DFT results

* lanthanum yttrium oxide (Pmn2_1, No. 31): HSE06 La–neighbour distance averaged over the 7 closest atoms 2.501 angstrom